CaCu8Zn4 (C2/m), In substituting for Zn, 1 in 8 by r²SCAN → cell length a 9.928 Å, lattice constant b 8.572 Å, lattice constant c 4.960 Å, ⟨dNN⟩ (dopant site, 10-fold coordination) 2.644 Å, lattice volume change on a per-atom basis 2.872 %